Calculations on Mg5ZnSe3Te3 [P3m1, trigonal] (+1.5% equibiaxial strain in (11-20), other strain components zero) with TPSSh yield a theoretical band gap of 2.4 eV.
With OFR2, we obtain for Cu3SbSe4 [I-42m] (+1% uniaxial strain along [001]) a density of states within about 0.2 eV of the Fermi level of 0.325 states/eV per atom, an energy relative to the unstrained cell of 0.038 meV/atom and a uniaxial stress, positive in tension of 0.396 GPa.
With OFR2, we obtain for D022 ZrAl3 [I4/mmm, tetragonal] a volume of 17 Å³/atom.
With rVV10, we obtain for C4H24Cl2N8NiO8Se4 [P-1, triclinic] (keeping the C4H24Cl2N8NiO8S4 lattice) a net magnetic moment of 0.0 μB/atom.